rev-vdW-DF2//r2SCAN+rVV10 run on HfF4(100), reaction Hf* + TMEDA(g) → Hf(TMEDA)* (TMEDA = tetramethylethylenediamine) at a top Hf atom (originally bonded to 6 F), 1.52 nm² cell (remark: not checked against measurements) finished: reaction energy of the ligand uptake step = -1.48 eV
LAK on r2SCAN geometries run on amorphous InGaZnO_x (In/Ga/Zn molar ratio 2/1/1), O vacancy (charge +1; the missing O was bonded to 2 In and 2 Zn; nearest metals Zn at 2.2 Å, In at 2.2 Å, In at 2.3 Å, Zn at 2.5 Å and Zn at 3.5 Å) (remark: not checked against measurements; a learned potential made the glass; it may ionize in a larger cell; this form is never the stable one in HSE06) finished: standard deviation of the full EPR spectrum due to In, Ga and H hyperfine splittings = 152.9 mT, standard deviation of the full EPR spectrum due to In, Ga and H hyperfine splittings excluding the largest-contributing nucleus = 90.1 mT, normalized participation ratio of the spin density (~170-atom cell) = 0.124
DFT (LDA) run on wurtzite AlN with Zn on 12.5% of the cation sites and Ge on 12.5% of the cation sites, stress-free, one quasi-random Al36Zn6Ge6N48 cell, single domain (remark: not checked against measurements) finished: e33 piezoelectric coefficient = 1.34 C/m², e31 piezoelectric coefficient = -0.60 C/m², e15 piezoelectric coefficient = -0.38 C/m², e31,f piezoelectric coefficient of a substrate-clamped film = -0.99 C/m²
RPBE on r2SCAN geometries run on Nb4N3 [I4/mmm], dissolved W, rich limits set by the pure elements or spontaneous vacancies, ignoring other compounds (remark: not checked against measurements; this route is in doubt) finished: equilibrium Ea for interstitial diffusion from the ground-state site, Nb-rich = 8.84 eV, equilibrium Ea for interstitial diffusion from the ground-state site, N-rich = 10.21 eV
ωB97M-V//ωB97X-D3(BJ) run on gas-phase dissociation SiEt(OMe)3⁺ → Si(OMe)3⁺ + C2H5 (remark: not checked against measurements) finished: dissociation energy (T = 0 K) = 1.04 eV
optB88-vdW//PBE0-D3(BJ) run on gas-phase reaction RuCl2(CO)3 → RuCl2(CO)2 + CO (remark: not checked against measurements) finished: 298 K enthalpy of reaction = 138.2 kJ/mol
RPBE//rev-vdW-DF2 run on MoO2F2* + H* → MoO2F* + HF* over Mo(110) at an H precoverage of 10.7 per nm², in-plane cell area 1.12 nm² (remark: the barrier may be too high, as the path starts above the reactants' lowest state; only an estimate, as no saddle converged) finished: activation barrier with respect to the separately adsorbed reactants = 2.07 eV
transition-state theory on optB88-vdW//r2SCAN+rVV10 run on amorphous Al2O3 with 7.2 OH per nm², Mo(CO)6 adsorbed on a full inhibitor layer of pivalic acid (bound by tBuCOOH + OH* → C5H9O2* + H2O; 3.6 per nm²), less one molecule per cell,, 1.11 nm² cell (remark: not checked against measurements; one patch of a glass that a learned potential made; the slab has a lower form; with estimated vibrations) finished: Arrhenius activation energy of molecular desorption at 250 °C = 0.59 eV, log10 of the molecular desorption rate constant in s⁻¹ at 150 °C = 9.4, log10 of the molecular desorption rate constant in s⁻¹ at 250 °C = 10.7, log10 of the molecular desorption rate constant in s⁻¹ at 350 °C = 11.6
RPBE run on Mn in place of Al at the Σ = 5 (310) symmetric tilt grain boundary (tilt axis [001]) in θ-CuAl2, solute concentration at the boundary of 1 atom/0.91 nm² (remark: not checked against measurements) finished: Rice-Wang change in work of separation per solute atom, solute at its most stable site on either fracture surface (negative if embrittling) = 0.18 eV
transition-state theory on r2SCAN+rVV10 run on bare Ru(0001) surface, reaction CoCp(CO)2 → C7H4CoO2* + H* (by C-H scission; CoCp(CO)2 = dicarbonyl(cyclopentadienyl)cobalt) at a full inhibitor layer of butanethiol (bound by BuSH → C4H9S* + ½ H2; 5.7 per nm²), cell footprint 1.57 nm², gas pressure set to 10 Pa (remark: not checked against measurements; a higher saddle may lie on the way; an unconfirmed saddle; assumes that the H is carried off; the inhibitors move aside, over an unknown barrier; with estimated vibrations) finished: log10 of the net turnover frequency in s⁻¹ at 150 °C, neglecting competing reactions = -31.1, log10 of the net turnover frequency in s⁻¹ at 250 °C, neglecting competing reactions = -25.5, log10 of the net turnover frequency in s⁻¹ at 350 °C, neglecting competing reactions = -21.6
a collision-limit estimate on PBE0-D3(BJ) run on gas-phase reaction [Ca(OtBu)2]2 → 2 Ca(OtBu)2 (remark: not checked against measurements) finished: maximum possible log10 k∞ at 200 °C, k∞ in s⁻¹ = -6.6, maximum possible log10 k∞ at 300 °C, k∞ in s⁻¹ = -1.6, maximum possible log10 k∞ at 400 °C, k∞ in s⁻¹ = 1.9
a mean-field microkinetic model on r2SCAN+rVV10//rev-vdW-DF2 (worse than guessing on published processes) run on thermally driven ALD of CoSi2 on (111)-oriented, Si-terminated CoSi2 with the pulse sequence [Co(acac)2] → Si2H6, doses: 10 Pa for 2 s then 100 Pa for 10 s, with 5 s purges, acac: acetylacetonate (remark: this model missed its lab check; growth from the precursor alone may be false; the model has no sink for the precursor's carbon, so any that stays limits growth; the precursor may be bound too weakly, as this method favours another spin; saturation is unsure, as dense layers rebuild the surface; no growth of CoSi2, with solid SiO2 favoured; that may be false, as this functional puts deposition too far uphill) finished: net Co deposition per ALD cycle at 100 °C = 0.00 atoms/nm², net Si deposition per ALD cycle at 100 °C = 0.00 atoms/nm², net Co deposition per ALD cycle at 400 °C = 0.00 atoms/nm², net Si deposition per ALD cycle at 400 °C = 0.00 atoms/nm²
r2SCAN-D4//ωB97X-D3(BJ) run on gas-phase dissociative ionization e⁻ + WF6(PMe3) → WF6 + PMe3⁺ + 2 e⁻ (remark: not checked against measurements) finished: reaction threshold energy from thermochemistry at 0 K = 8.18 eV
r2SCAN+rVV10//rev-vdW-DF2 run on Al3Ta (tantalum trialuminide) [I4/mmm], (213) slab, outer planes as cut: Al/Al/Al/Ta at depths of 0.0/0.4/0.7/1.1 Å, axes: 3.8 × 3.8 × 8.6 Å (remark: not checked against measurements) finished: workfunction = 4.40 eV [experiment: Al3Ta (phase not stated): work function 3 eV (1500 K, approximate)]
HSE06 ΔSCF on r2SCAN geometries run on Si2N2O [Cmc21], F on O's site next to P on Si's site, charge 0, atom: F with 1 Si at 1.59 Å, part of the defect (remark: such values missed their lab check, which had only other elements) finished: F 1s XPS chemical shift vs. F on the O site (q = +1) = -3.11 eV
DFT-r2SCAN run on InGaZnO4 (R3m) with Nb on 11.1% of the Ga sites (1.4×10²¹ cm⁻³), crystal with Ga and Zn in separate layers, periodic array of neutral dopants, at the undoped r2SCAN lattice, site symmetry m, no spin-orbit coupling (remark: the same calculation in HSE06 missed its lab check; another form is close in energy, and other methods may prefer it) finished: Burstein–Moss shift of the undoped host at the same electron concentration in the rigid-band approximation = 1.350 eV, optical mass for the same number of electrons added to the frozen bands of the undoped host = 0.467 m0, bare plasma energy for the same number of electrons in the rigid bands of the undoped host = 2.01 eV
DFT (LDA) run on Sn-doped polar orthorhombic (Pca2_1) ZrO2 with Sn on 6.25% of the cation sites and uncompensated vacancies on 3.12% of the O sites, zero stress, single Zr30Sn2O62 SQS, single domain, axis 1 ∥ long axis, axis 3 ∥ P (fluorite reference) (remark: not checked against measurements) finished: e33 piezoelectric coefficient = -1.56 C/m², e31 piezoelectric coefficient = -1.33 C/m², e32 piezoelectric coefficient = -1.96 C/m², e15 piezoelectric coefficient = -0.24 C/m², e24 piezoelectric coefficient = 0.74 C/m²
scalar-relativistic r2SCAN run on single gas-phase pair of neutral P and Cr atoms, head-on approach along the lowest potential curve found, at the stated c.m. energy (remark: not checked against measurements) finished: closest-approach distance at 1 eV = 1.645 Å, closest-approach distance at 3 eV = 1.559 Å, closest-approach distance at 10 eV = 1.388 Å, closest-approach distance at 30 eV = 1.163 Å, closest-approach distance at 100 eV = 0.908 Å, closest-approach distance at 300 eV = 0.687 Å
transition-state theory on r2SCAN+rVV10 run on amorphous hydrogenated silicon-rich nitride (SiN:H) with 13 atomic percent hydrogen (simulation cell Si52N56H16), reaction Si-Si + HF → Si-F + H-Si of one molecule with one Si-Si bond, at one representative 2.34 Å bond, attacked Si coordinated to 3 N and 1 Si, leaving Si coordinated to 3 N and 1 Si at 94°, 101° and 129° to that bond (remark: not checked against measurements; the glass is a bond-switching model; other bonds change too; may be several orders of magnitude too high; the highest of 2 saddles; no tunnelling or back reaction) finished: decadic logarithm of the rate coefficient in s⁻¹ for a molecule in the site neighbouring the bond at 25 °C = -20.5, log10 of the rate in s⁻¹, normalized per bond, at the equilibrium gas loading for 1 bar and 25 °C = -21.9
r2SCAN on HSE06 geometries run on wurtzite GaN [P63mc], Co on Ga's site, charge 0, spin 2, about Cs symmetry, nucleus: Ga with 4 N at 1.94 to 1.95 Å, 3.18 Å from the atom with the most spin, mean of 2 alike, the lower in isotropic coupling's size of 2 such finished: nuclear quadrupole coupling constant (NQCC) of gallium-69 = 1.58 MHz, spin density integrated over the atom's Voronoi cell = 0.006 electrons
ωB97M(2)//PBE0-D3(BJ) run on gas-phase reaction BH2(OtBu) → BH + tBuOH (remark: not checked against measurements) finished: molar enthalpy of reaction, Δ_rH_m, at 298 K = 499.3 kJ/mol
r2SCAN+rVV10 run on one Pb atom on free-standing pristine hexagonal bilayer SiO2, at the transition state for passing through finished: atom-to-midplane distance of the sheet = 1.74 Å, q_Bader(Pb) = 0.21 e, local magnetic moment on the Pb atom from Hirshfeld partitioning = 1.18 μ_B, net magnetic moment (spin) = 2 μ_B, distance of closest approach between Pb and O atoms = 2.59 Å, distance of closest approach between Pb and Si atoms = 2.98 Å
r2SCAN+rVV10//rev-vdW-DF2 run on reaction Ir(acac)(CO)2(g) + 6 O2(g) → Ir(s) + 7 CO2(g) + 3/2 H2(g) + 2 H2O(g), acac: acetylacetonate (remark: this method missed its lab check, putting depositions too far uphill) finished: reaction energy (electronic) = -24.54 eV, free energy change of the reaction at 200 °C, 1 bar of each gas = -26.59 eV, free energy change of the reaction at 300 °C, 1 bar of each gas = -26.98 eV, free energy change of the reaction at 400 °C, 1 bar of each gas = -27.38 eV
DFT-r2SCAN run on amorphous InGaZnO4, O atom (bonded to 2 In and 1 Ga; 3.93 Å from the defect) at an O vacancy (charge +2; the missing O was bonded to 1 Ga and 2 Zn; nearest metals Zn at 1.9 Å, Ga at 2.1 Å, Zn at 2.6 Å, Zn at 2.8 Å and Zn at 3.3 Å) (remark: not checked against measurements; a learned potential made the glass; without the cell's charged background, about 0.2 eV higher per unit of positive charge; with the core hole its sign may differ) finished: initial-state O 1s core-level shift (CLS) from the mean O binding energy in the defect-free film = -0.26 eV, initial-state O 1s core-level binding energy shift relative to the same atom in the defect-free structure = 0.13 eV